Simulation summary

At the r²SCAN level, orthorhombic NaSe<sub>3</sub> (Imm2) shows a formation enthalpy of -0.5 eV atom⁻¹.